DFT results

crystal, system, theory, remark, result
SiI* + H* -> HI* + Si* step on the Mo(321) slab, -, optB88-vdW//rev-vdW-DF2, not checked against measurements, energy of reaction with all species adsorbed separately 0.30 eV
bare Ru(0001), "reaction Hf(NO3)4 → HfN4O12* (with its ring open) at a full inhibitor layer of acetic acid (bound by AcOH → C2H3O2* + ½ H2; 7.6 per nm²), 1.57 nm² cell", r²SCAN+rVV10, "not checked against measurements; a product has no bond to the surface, and might desorb; includes a rearrangement of the surface; the inhibitors move aside, over an unknown barrier", energy change of reaction from isolated reactants to adsorbed products -2.20 eV